First-principles data

Task: estimate the DFT-HSE06 result for Rh6TiW in P-6m2.
Answer: near-Fermi-level density of states (DOS, window half-width ≈ 0.2 eV) 0.510 states/eV per atom

Q: What does MS-B86bl give for NbS in P-6m2 (-1% biaxial strain in the (10-10) plane)?
A: The near-Fermi-level density of states (DOS, window half-width ≈ 0.2 eV) is 0.599 states/eV per atom, the mean carrier speed at the Fermi energy is 5.898 10⁵ m/s, the energy relative to the unstrained structure is 3.696 meV atom⁻¹ and the half-trace of the in-plane stress tensor (compression negative) is -3.621 GPa.

Q: What does DFT-HSE06 give for IrPt3 in P4/mmm?
A: The near-Fermi-level density of states (DOS, window half-width ≈ 0.2 eV) is 1.010 states/eV per atom.

Task: estimate the r²SCAN-L result for MoSi2 (molybdenum disilicide) in Cmcm.
Answer: near-Fermi-level density of states (DOS, window half-width ≈ 0.2 eV) 0.385 states/eV per atom

Task: estimate the DFT-HSE06 result for HfTiMoAu in P4mm (remark: doubtful).
Answer: near-Fermi-level density of states (DOS, window half-width ≈ 0.2 eV) 0.608 states/eV per atom

Task: estimate the DFT (LDA) result for Se3Ti2 in R-3c.
Answer: near-Fermi-level density of states (DOS, window half-width ≈ 0.2 eV) 0.784 states/eV per atom

Q: What does HLE17 give for GaGeSbSe4 in R3m?
A: The near-Fermi-level density of states (DOS, window half-width ≈ 0.2 eV) is 0.088 states/eV per atom.

Task: estimate the DFT-r2SCAN result for Hf2CSi in P63/mmc.
Answer: near-Fermi-level density of states (DOS, window half-width ≈ 0.2 eV) 0.320 states/eV per atom